| Formula | Symmetry | System | Method | Result |
|---|---|---|---|---|
| ordered W$_{0.5}$Mo$_{0.5}$Se$_{1.5}$Te$_{0.5}$ | - | 2D slab, uniaxial strain of +0.75% in the sheet plane, transverse to the shortest primitive vector | GGA-PBEsol | direction-averaged hole mass m$_h$ (harmonic mean) 0.586 m₀; E(ε) − E(0) 0.589 meV atom⁻¹; 2D uniaxial stress σ (positive in tension) 0.815 N/m |
| Li4TeO5 | P-1 | - | GGA-PBE | conduction-band effective mass 0.66 m₀ |